Computed values

| formula | symmetry | system | theory | remark | result |
|---|---|---|---|---|---|
| wurtzite Al₀.₆₇Sc₀.₃₃N with Ti on 4.17% of the cation sites and C on 4.17% of the anion sites | - | stress-free, one quasi-random Al30Sc16Ti2C2N46 cell, uniform polarization reversal through the layered hexagonal structure | r²SCAN | not checked against measurements | energy barrier to polarisation reversal, ΔEb 81.1 meV per formula unit; ΔE(reversed − initial), same dopant site occupancy 9.3 meV per formula unit; switched charge density along c divided by two (Ps) 106.6 μC/cm² |
| bare W(110) | - | reaction OctSH → C8H17S* + H* (OctSH = 1-octanethiol), 1.48 nm² cell | optB88-vdW//r2SCAN+rVV10 | r2SCAN+rVV10 missed its lab check on barriers; crowded by its periodic images | ETS − EIS, with the adsorbed state as initial state (IS) 0.34 eV; ETS − E(separated reactants) -1.95 eV |
| Ru(CO)₂* dissociation to Ru(CO)* + CO* over the Ru/Si-terminated CsCl-type RuSi(110) slab | - | - | rev-vdW-DF2 | this method missed its lab check | ETS − EIS, with the adsorbed reactant as initial state 0.69 eV |
| adsorbate layer of CH₃O on Si-terminated RhSi(011) with the MnP structure (axes c > a > b) | - | 1.58 nm² cell | RPBE//rev-vdW-DF2 | not checked against measurements | E_f/adsorbate (mean) at 0.6 per nm², gas references CH₄, H₂O and H₂ 0.38 eV; E_f/adsorbate (mean) at 2.5 per nm², gas references CH₄, H₂O and H₂ 0.42 eV; E_f/adsorbate (mean) at 5.1 per nm², gas references CH₄, H₂O and H₂ 0.45 eV |
| H-terminated Si(001)-(2×1) with one Ge atom in the nearest equivalent surface site not bonded to the reaction site | - | reaction H* + H* → H2(g) (recombinative desorption) at the two atoms of one dimer (Si-H and Si-H), 2.36 nm² cell | transition-state theory on HSE06-D3(BJ)//r2SCAN+rVV10 with a ωB97M-V cluster correction | r2SCAN+rVV10 missed its lab check on barriers | common logarithm of the reaction rate constant over the barrier (s⁻¹) at T = 400 °C -7.5; common logarithm of the reaction rate constant over the barrier (s⁻¹) at T = 600 °C -2.7; common logarithm of the reaction rate constant over the barrier (s⁻¹) at T = 800 °C 0.3; common logarithm of the reaction rate constant over the barrier (s⁻¹) at T = 1000 °C 2.4 |
| rutile O₂Ti | No. 136 | point defect Na_Ti, with the pure elements as reservoirs | HSE06 | a hybrid suits this metal reservoir poorly; not checked against measurements | midgap formation energy 7.24 eV; lowest-formation-energy charge state at midgap -3 e; energy of formation for net charge +1 with the electron chemical potential at the VBM 9.25 eV; energy of formation for net charge -3 with the electron chemical potential at the VBM 12.35 eV |
| elementary step CCC(C)CCHC(C)O* + * → CCC(C)CCHCO* + C* on Ru(10-11) | - | - | r2SCAN+rVV10//rev-vdW-DF2 | not checked against measurements | reaction energy with each species adsorbed separately -0.86 eV |
| reaction Al(acac)(CH3)2* → Al(acac)(CH3)* + CH3* on Rh(211) | - | acac: acetylacetonate | rev-vdW-DF2 | an earlier saddle may be higher | stretched Al-C bond length in the TS geometry (bond breaking) 2.98 Å; ν‡ (magnitude of the imaginary frequency, fixed slab) 252 cm^-1; Bader charge on the adsorbate in the transition state (net) 0.18 e; E_ZPE(TS) − E_ZPE(IS) -0.05 eV |
| hydroxylated monoclinic ZrO₂(-111) with 4.5 bridging OH nm⁻² | - | reaction O-H* + Hf(MeCp)2Me(OMe) → O-Hf(MeCp)2Me* + MeOH (Hf(MeCp)2Me(OMe) = methoxo(methyl)bis(methylcyclopentadienyl)hafnium), 1.33 nm² cell, gas at 10 Pa | transition-state theory on r2SCAN+rVV10 | this method missed its lab check on sticking probabilities; a lower path may exist; includes a rearrangement of the surface | log10(r_net / s⁻¹) per site at 150 °C, competing reactions neglected 4.1; log10(r_net / s⁻¹) per site at 250 °C, competing reactions neglected 4.1; log10(r_net / s⁻¹) per site at 350 °C, competing reactions neglected 3.6; log10(r_net / s⁻¹) per site at 450 °C, competing reactions neglected 2.8 |
| 3-layer MoS₂ with AbA CaC AbA stacking | - | sites lettered from the bottom, anions in capitals | r2SCAN+rVV10 | not checked against measurements | interlayer binding energy per interface 21.89 meV/Å^2 |
| SiO₂(101) surface (α-cristobalite) bearing 4.9 OH/nm² as single silanols | - | reaction O-SiMe3* + MgCp2 → O-Mg(C5H5)* + Si(C5H5)Me3 (inhibitor's displacement; following O-H* + SiMe3(NMe2) → O-SiMe3* + HNMe2; the grafted Si is bonded to one O of the surface), 1.63 nm² cell | ωB97M-V//r2SCAN+rVV10 | not checked against measurements | surface reaction barrier from the adsorbed reactant, E_act 2.47 eV; saddle-point energy relative to the separated reactants 1.52 eV; backward barrier from the adsorbed products 1.79 eV; energetic span of the reaction path, desorption included (largest rise from any state to a later one) 2.47 eV |
| non-crystalline HfO₂ with 6.7 surface OH groups per square nanometer | - | reaction SiMe3Cl → SiMe3* + Cl* (SiMe3Cl = chlorotrimethylsilane), 1.19 nm² cell, gas at 10 Pa | transition-state theory on r2SCAN+rVV10 | this method missed its lab check on sticking probabilities; a lower path may exist; one patch of a glass that a learned potential made; with estimated vibrations | log10 of the prefactor of the reaction from the adsorbed state in s⁻¹ at 250 °C 11.2; log10 of the surface reaction rate constant relative to the adsorbed state, k in s⁻¹, T = 250 °C 2.2 |